(110)-oriented CrHTi surface (space group #38), 6.2 Å thick layer; PBEsol (remark: doubtful); DOS within ~0.2 eV of EF 0.910 states/eV per atom
Co2FeMn (space group #44); PBEsol (remark: doubtful); DOS within ~0.2 eV of EF 0.806 states/eV per atom
LaNiZn (space group #189); PBEsol; DOS within ~0.2 eV of EF 0.713 states/eV per atom
(10-10)-oriented CuZn surface (space group #166), 5.3 Å thick layer; PBEsol (remark: doubtful); DOS within ~0.2 eV of EF 0.350 states/eV per atom
Ru, (0001) film, ~13 Å thick, outermost Ru replaced by Pd; PBEsol; DOS within ~0.2 eV of EF 1.041 states/eV per atom
NiCu5, (010) film, about 11 Å thick, with Au for the outermost Cu; PW91; DOS within ~0.2 eV of EF 0.368 states/eV per atom
Co3Ir (space group #194); PBE; DOS within ~0.2 eV of EF 1.245 states/eV per atom; spin polarization near EF -4.48 %; maximum spin magnetic moment on a single atom 1.501 Bohr magnetons
hcp Fe (space group P63/mmc); PBEsol; DOS within ~0.2 eV of EF 1.132 states/eV per atom; average band velocity magnitude at EF 3.924 10⁵ m/s
BaNi2As2 (space group C2/m), (001) surface, 7.8 Å film; PBEsol; DOS within ~0.2 eV of EF 0.601 states/eV per atom
(100)-oriented B4V3 surface (space group #71), 7.4 Å thick layer; PBE; DOS within ~0.2 eV of EF 0.435 states/eV per atom
GeMnPd, (10-10) film, film thickness ~10 Å; r2SCAN; DOS within ~0.2 eV of EF 0.320 states/eV per atom; spin polarization near EF -3.25 %; maximum spin magnetic moment on a single atom 3.923 Bohr magnetons
LaTe3 (space group #63), sheet, 1L; LDA (VWN) (remark: doubtful); DOS within ~0.2 eV of EF 0.240 states/eV per atom
Al2CNTi4 (space group #164); r2SCAN; DOS within ~0.2 eV of EF 0.440 states/eV per atom
(010)-oriented CoFe3 surface (space group #65), 5.9 Å thick layer; PBEsol; DOS within ~0.2 eV of EF 0.929 states/eV per atom; spin polarization near EF -48.46 %; maximum spin magnetic moment on a single atom 2.673 Bohr magnetons
CoFe (space group P-6m2); r2SCAN (remark: doubtful); DOS within ~0.2 eV of EF 1.651 states/eV per atom; average band velocity magnitude at EF 2.653 10⁵ m/s
GePt, (010) film, ~7 Å thick, outermost Pt replaced by Pd; r2SCAN; DOS within ~0.2 eV of EF 0.370 states/eV per atom
RuCuAl2 (space group P4/mmm), (110) surface, 4.3 Å film; PBEsol; DOS within ~0.2 eV of EF 0.639 states/eV per atom
(110)-oriented Heusler Fe2SnTi surface (space group #225), 6.3 Å thick layer; r2SCAN (remark: doubtful); DOS within ~0.2 eV of EF 1.085 states/eV per atom
NiW2 (space group #139); RPBE; DOS within ~0.2 eV of EF 1.396 states/eV per atom; average band velocity magnitude at EF 1.986 10⁵ m/s
(001)-oriented FeSi-type CrSi surface, 6.8 Å thick layer; r2SCAN (remark: doubtful); DOS within ~0.2 eV of EF 0.810 states/eV per atom
(100)-oriented Ca5Sr surface (space group #12), 9.7 Å thick layer; r2SCAN; DOS within ~0.2 eV of EF 1.442 states/eV per atom
LaP2Ru2 (space group #139); LDA; DOS within ~0.2 eV of EF 0.503 states/eV per atom
As4Ta5 (space group #87); PBEsol; DOS within ~0.2 eV of EF 0.347 states/eV per atom
CuSnO2 (space group P4mm); LDA (remark: doubtful: it relaxed to a cell whose proportions differ from the given one's by over 8%); DOS within ~0.2 eV of EF 0.469 states/eV per atom; average band velocity magnitude at EF 3.367 10⁵ m/s
TiTaGe2Si2 (space group F222), (110) surface, 8.5 Å film; PBEsol; DOS within ~0.2 eV of EF 0.613 states/eV per atom
LaLuTe6 (space group #38); PBE+D3(BJ) (remark: doubtful); DOS within ~0.2 eV of EF 0.251 states/eV per atom
PtFe3, (111) film, about 8 Å thick, with Ni for the outermost Pt; PBEsol; DOS within ~0.2 eV of EF 1.260 states/eV per atom; spin polarization near EF -68.31 %; maximum spin magnetic moment on a single atom 2.792 Bohr magnetons
TaMo2 (space group Fmmm); PBEsol; DOS within ~0.2 eV of EF 0.506 states/eV per atom; average band velocity magnitude at EF 7.807 10⁵ m/s
(001)-oriented C54 Ge2Ti surface, 6.6 Å thick layer; PBE; DOS within ~0.2 eV of EF 1.046 states/eV per atom
(010)-oriented NbZn2Zr surface (space group #38), 6.3 Å thick layer; PBE; DOS within ~0.2 eV of EF 1.084 states/eV per atom
BaPd2SbBi (space group Pmm2); PBEsol; DOS within ~0.2 eV of EF 0.548 states/eV per atom
S2TiV, (010) film, approximately 12 Å thick, indexed in the ordered unit cell, with Hf on the outermost Ti sites; LDA (VWN); DOS within ~0.2 eV of EF 0.676 states/eV per atom